Within DFT (PBE), Ta5WC3 (P31m) is found to have a ρ of 15.13 g cm⁻³, a formation energy ΔEcp relative to the most competing phases of 32 meV atom⁻¹, a cohesion energy of 8.59 eV per atom and a total density of states (TDOS) at EF of 0.36 per eV per atom.

OsAsPo (P21/c) was studied in DFT (r2SCAN), where its mean atomic volume equals 21.4 A^3/atom.